Simulation summary

BaInGaF6 (P3m1) / r2SCAN (remark: signs depend on the cell's orientation) / d15 coefficient 1.2 pC/N / d22 coefficient -23.2 pC/N / d31 coefficient 0.8 pC/N / d33 coefficient 27.6 pC/N
ZnGeN2 (I-42d) / r2SCAN (remark: signs depend on the cell's orientation) / d14 coefficient 2.7 pC/N / d36 coefficient 2.4 pC/N
La5Y3O12 (I2_12_12_1) / r2SCAN (remark: signs depend on the cell's orientation) / d14 coefficient -0.4 pC/N / d25 coefficient -0.3 pC/N / d36 coefficient -1.1 pC/N
half-Heusler TiNiGe / r2SCAN (remark: signs depend on the cell's orientation) / d14 coefficient -1.1 pC/N